## Mg3N2 (R-3m)
r2SCAN results
average volume per atom: 14.4 Å^3/atom

## TiCr2SiB4 (Pmmm)
r2SCAN results
average volume per atom: 8.8 Å^3/atom